Simulation summary

- Sc2MnFeSi2C in Cm: r2SCAN Sc 3d contribution to N(EF) in states per eV per Sc atom 0.45, Mn 3d contribution to N(EF) in states per eV per Mn atom 0.65, Fe 3d contribution to N(EF) in states per eV per Fe atom 0.51, Si 3p contribution to N(EF) in states per eV per Si atom 0.17, C 2p contribution to N(EF) in states per eV per C atom 0.12
- K4NaCe3O8 (potassium sodium cerium oxide) in R-3m: r2SCAN+U Ce 5d contribution to N(EF) in states per eV per Ce atom 0.009, Ce 4f contribution to N(EF) in states per eV per Ce atom 3.58, O 2p contribution to N(EF) in states per eV per O atom 0.006
- Hf-Cu-Ga compound Hf2Cu3Ga4 in Cmce: r2SCAN Hf 5d contribution to N(EF) in states per eV per Hf atom 0.65, Cu 3d contribution to N(EF) in states per eV per Cu atom 0.097, Ga 4s contribution to N(EF) in states per eV per Ga atom 0.022, Ga 4p contribution to N(EF) in states per eV per Ga atom 0.21
- La-In-Ga compound La3In3Ga in C2/m: r2SCAN La 5d contribution to N(EF) in states per eV per La atom 1.04, La 4f contribution to N(EF) in states per eV per La atom 0.075, In 5s contribution to N(EF) in states per eV per In atom 0.021, In 5p contribution to N(EF) in states per eV per In atom 0.35, Ga 4s contribution to N(EF) in states per eV per Ga atom 0.023, Ga 4p contribution to N(EF) in states per eV per Ga atom 0.17